{"formula": "ThAsS", "sg": "P4/nmm", "xc": "r2SCAN+rVV10", "solar absorptance of a flat surface [%]": 49, "plasmonic quality factor −ε1/ε2 at 633 nm": 0.00, "spectral reflectance at 633 nm [%]": 32, "visible light transmission (VLT) at 200 nm film thickness [%]": 0.0, "reflectance difference between polarizations at 633 nm [points]": 2, "ratio of the second-largest to the largest principal plasma energy": 1}
{"formula": "Ca2Al3Si4", "sg": "Cmc21", "xc": "r²SCAN", "solar absorptance of a flat surface [%]": 34, "plasmonic quality factor −ε1/ε2 at 633 nm": 0.15, "spectral reflectance at 633 nm [%]": 64, "visible light transmission (VLT) at 10 nm film thickness [%]": 13, "reflectance difference between polarizations at 633 nm [points]": 11, "ratio of the second-largest to the largest principal plasma energy": 0.87}
{"formula": "BaGa3Sn", "sg": "I4mm", "xc": "r²SCAN", "solar absorptance of a flat surface [%]": 38, "plasmonic quality factor −ε1/ε2 at 633 nm": 0.00, "spectral reflectance at 633 nm [%]": 58, "visible light transmission (VLT) at 10 nm film thickness [%]": 16, "reflectance difference between polarizations at 633 nm [points]": 3, "avg. imaginary dielectric constant from band-to-band transitions (800–2500 nm)": 31.5}
{"formula": "LiSn", "sg": "Pm-3m", "xc": "r2SCAN+rVV10", "solar absorptance of a flat surface [%]": 9, "plasmonic quality factor −ε1/ε2 at 532 nm": 5.51, "spectral reflectance at 532 nm [%]": 92, "visible light transmission (VLT) at 10 nm film thickness [%]": 34, "reflectance difference between polarizations at 532 nm [points]": 0, "ratio of the second-largest to the largest principal plasma energy": 1}